* triclinic CsRbSn₄Cl₅Br₅ (P1): GGA-PBE energy relative to the composition-weighted average of Cs₂Sn₄Cl₅Br₅ and Rb₂Sn₄Cl₅Br₅ in their Cm forms 0.535 meV atom⁻¹